triclinic Ag5PtPd4 (P-1, #2) by r2SCAN (remark: metallic, and in good metals electrons carry most of the heat) => Pugh's ductility index (B/G) 3.23, speed of sound (longitudinal) 4.14 km/s, S-wave velocity V_S 1.94 km/s, average elastic wave velocity v_m 2.18 km/s, Debye temperature 258 K, minimum lattice contribution to the thermal conductivity 0.70 W/m-K